ωB97X-D3(BJ) run on gaseous MgCp(iPr)⁻, doublet, anion of: (cyclopentadienyl)(isopropyl)magnesium (remark: the ion is at best metastable) finished: minimum Mg–C distance between central atom and ligand = 2.163 Å, max. central atom-ligand distance d(Mg-C) = 2.493 Å, angle subtended at Mg by C and the cyclopentadienyl ring centre = 124 °